Simulation summary

trigonal CoCuSnBi (11$\bar{2}$0) surface (space group P3m1, trigonal), 8.1 Å thick film by DFT-HSE06 → calculated bandgap energy 0.00 eV